{"formula": "LuAu4", "sg": "I4/m, no. 87", "case": "(101) facet, film 10.5 angstroms in thickness", "xc": "r2SCAN", "work function [eV]": 4.81}
{"formula": "Au3SnBi3", "case": "(10-11) surface slab, ~14 Å thick, indexed on the ordered crystal's axes, outermost Bi replaced by Pb", "xc": "r2SCAN", "work function [eV]": 3.74}
{"formula": "Y2TeSe", "sg": "P4mm, no. 99", "case": "(110) facet, film 11.6 angstroms in thickness", "xc": "PBEsol", "work function [eV]": 3.15}
{"formula": "Sc2ZrCo3", "sg": "P4/mmm, no. 123", "case": "(101) facet, film 11.8 angstroms in thickness", "xc": "PBEsol", "work function [eV]": 3.55}
{"formula": "YCuSb2", "sg": "P4/nmm, no. 129", "case": "(100) facet, film 4.3 angstroms in thickness", "xc": "rev-vdW-DF2", "remark": "doubtful", "work function [eV]": 4.43}
{"formula": "Pt2ZnGe2", "sg": "P-3m1", "case": "(0001) surface, 10.3 Å film", "xc": "r2SCAN", "remark": "doubtful", "work function [eV]": 4.74}
{"formula": "ScHfNi", "sg": "Pnma, no. 62", "case": "(001) facet, film 11.4 angstroms in thickness", "xc": "r2SCAN+rVV10", "work function [eV]": 3.12}
{"formula": "SbVS4", "sg": "P2/m, no. 10", "case": "freestanding sheet, thickness 1 layer", "xc": "rev-vdW-DF2", "work function [eV]": 5.89}
{"formula": "ZrNiGe", "sg": "P6_3mc, no. 186", "case": "(10-10) facet, film 10.6 angstroms in thickness", "xc": "LDA", "work function [eV]": 4.80}
{"formula": "Rb2TaCl6", "sg": "Fm-3m, no. 225", "case": "(111) facet, film 11.5 angstroms in thickness", "xc": "r2SCAN", "work function [eV]": 3.32}
{"formula": "TmAuSn", "sg": "F-43m", "case": "(110) surface, 4.7 Å film", "xc": "LDA+U", "remark": "doubtful", "work function [eV]": 3.71}
{"formula": "Pt7Ag2", "sg": "P-31m, no. 162", "case": "(0001) facet, film 6.9 angstroms in thickness", "xc": "r2SCAN", "work function [eV]": 5.72}
{"formula": "CaPd4Bi2", "sg": "P4_2/mnm, no. 136", "case": "(100) facet, film 4.0 angstroms in thickness", "xc": "WC", "work function [eV]": 4.22}
{"formula": "HfV6Sn6", "sg": "P6/mmm, no. 191", "case": "(10-11) facet, film 8.3 angstroms in thickness", "xc": "r2SCAN", "work function [eV]": 4.45}
{"formula": "SrNiGe2", "sg": "Cmmm, no. 65", "case": "(100) facet, film 4.1 angstroms in thickness", "xc": "HSEsol", "remark": "doubtful: the cells may differ in a second way, such as a distortion that only some of them made, so their differences needn't come from the stated change", "work function [eV]": 3.33}
{"formula": "V5Al3", "sg": "I-4m2", "case": "(100) surface, 7.4 Å film", "xc": "PBEsol", "work function [eV]": 4.56}
{"formula": "Ta6Cr5Mn", "sg": "Immm, no. 71", "case": "(001) facet, film 13.0 angstroms in thickness", "xc": "HISS", "work function [eV]": 5.09}
{"formula": "BaNiGe", "sg": "P4/nmm, no. 129", "case": "(100) facet, film 10.3 angstroms in thickness", "xc": "r2SCAN", "work function [eV]": 2.65}
{"formula": "Zr2Sn", "sg": "I4/mcm, no. 140", "case": "(101) facet, film 4.4 angstroms in thickness", "xc": "PBEsol", "work function [eV]": 4.03}
{"formula": "MgSc2Ir", "case": "(110) surface slab, ~9 Å thick, indexed on the ordered crystal's axes, outermost Ir replaced by Rh", "xc": "mBEEF", "work function [eV]": 3.67}
{"formula": "IrNi", "sg": "I4_1/amd, no. 141", "case": "(100) facet, film 7.3 angstroms in thickness", "xc": "PBEsol", "work function [eV]": 5.40}
{"formula": "InBiS2", "sg": "P21/m", "case": "(100) surface, 12.5 Å film", "xc": "PBEsol", "remark": "doubtful", "work function [eV]": 4.55}
{"formula": "Rh4Ni", "sg": "I4/mmm, no. 139", "case": "(101) facet, film 7.9 angstroms in thickness", "xc": "HSE12s", "remark": "doubtful: the run may have ended in a false, metastable or unconverged electronic or spin state", "work function [eV]": 4.34}
{"formula": "HfPdAs", "sg": "P-62m, no. 189", "case": "(10-10) facet, film 5.7 angstroms in thickness", "xc": "r2SCAN+SOC", "work function [eV]": 3.91}
{"formula": "Zr3Pt2PdZn3", "sg": "P-62m, no. 189", "case": "(10-10) facet, film 18.6 angstroms in thickness", "xc": "r2SCAN", "work function [eV]": 4.04}
{"formula": "inverse Heusler Fe2CoAl", "case": "(110) facet, film 8.0 angstroms in thickness", "xc": "PBEsol", "work function [eV]": 4.86}
{"formula": "D1a MoNi4", "case": "(101) facet, film 11.9 angstroms in thickness", "xc": "HISS+SOC", "work function [eV]": 4.58}
{"formula": "FePd3Cu", "sg": "Cmcm", "case": "(001) surface, 7.7 Å film", "xc": "PBEsol", "work function [eV]": 4.89}
{"formula": "BaMg2AgZn", "sg": "I4mm", "case": "(100) surface, 6.8 Å film", "xc": "rev-vdW-DF2", "work function [eV]": 3.28}
{"formula": "TaNiSi", "sg": "P-62m, no. 189", "case": "(10-10) facet, film 10.6 angstroms in thickness", "xc": "BEEF-vdW", "work function [eV]": 4.12}
{"formula": "Ta4Mo", "case": "(001) surface slab, film thickness ~8 Å, {100}-oriented with respect to the parent cubic axes, Nb in place of the outermost Ta", "xc": "LDA", "work function [eV]": 4.00}
{"formula": "SrZnSb2", "sg": "I4/mmm, no. 139", "case": "(100) facet, film 6.5 angstroms in thickness", "xc": "HISS", "remark": "doubtful: the k-mesh, or the interpolation on it, may be too coarse", "work function [eV]": 4.27}